[r²SCAN+rVV10] OH-terminated a-SiO2, 4.1 OH/nm², etch step (*O)2SiF2 + HF(g) → (*O)SiF3 + *OH (HF breaking the Si-O back bond, with a neighbouring group of the surface as the proton's relay; once the site has reacted with 1 HF), initial first coordination shell of one Si: F at 1.57, 1.58 Å and O at 1.59, 1.61 Å, in-plane cell area 1.45 nm² (remark: one patch of a glass that a learned potential made; one site of one small amorphous model; the surface is metastable, as it has a lower form): Si-F separation at the saddle point (bond formed in the reaction) = 1.57 Å, O-H distance at the transition state (a bond that the reaction forms, shorter of two) = 0.97 Å, O-H distance at the transition state (a bond that the reaction forms, longer of two) = 1.43 Å, F-H separation at the saddle point (bond broken in the reaction) = 3.34 Å, O-H separation at the saddle point (bond broken in the reaction) = 1.14 Å, Si-O separation at the saddle point (bond broken in the reaction) = 2.75 Å
[r²SCAN+rVV10] Si(111) capped by a monolayer of H, one on each topmost Si, etch step (*Si)SiH2Cl + HF(g) → *SiH + SiH2ClF(g) (HF breaking the last Si-Si back bond), A = 1.15 nm² per surface cell: Si-F separation at the saddle point (bond formed in the reaction) = 1.94 Å, Si-H separation at the saddle point (bond formed in the reaction) = 1.81 Å, F-H separation at the saddle point (bond broken in the reaction) = 1.19 Å, r‡(Si-Si), bond cleaved in the reaction = 2.57 Å, lower bound on the magnitude of the transition-state imaginary frequency = 1012 cm-1